Calculated properties

Crystal & Space group & System & Method & Remark & Calculated minimum direct band gap [eV] & observed \\
\hline
RbCsMgBrCl3 & I4mm, #107 & (001) in-plane biaxial strain of +3% & DD-r2SCANH & - & 7.819 & - \\
Al2AsSbO8 & Cmmm & - & MN12-SX & - & 4.302 & - \\
ordered Ge0.25Si0.75C & P-4m2, #115 & -1.5% strain applied along the [001] axis & DFT-HSE06 & - & 2.294 & - \\
La3Tl3S3TeSe2 & Cm, #8 & - & vdW-DF-cx & - & 1.816 & - \\
ScZnAlO4 & R3m, #160 & -1.2% strain applied along the [0001] axis & PBE0 & - & 5.856 & - \\
rhombohedral antimony tritelluride & - & sheared by +2.4% between the [1-100] and [11-20] axes & HISS+SOC & doubtful: the gap is so narrow that the bands may be crossed or inverted & 0.018 & - \\
Al3NPAs & Imm2, #44 & -0.5% strain applied along the [010] axis & DFT-HSE06 & - & 1.198 & - \\
cubic boron monoarsenide & F-43m, #216 & (110) in-plane biaxial strain of +2%, no out-of-plane cell relaxation & DD-r2SCANH & - & 3.653 & unstrained BAs (F-43m): smallest direct gap = 4.12 eV (298 K, ellipsometry) \\